DFT results

Compound, Space group, Case, Theory, Mean nearest-neighbour distance [Å], d_min(Zr–first shell) [Å], Largest Zr–ligand distance in the first coordination shell [Å]
Si4 Ta3 Zr1, "Pm, no. 6", "+5.4% shear, axes [001] and [010]", PBEsol, 2.482, 2.595, 2.791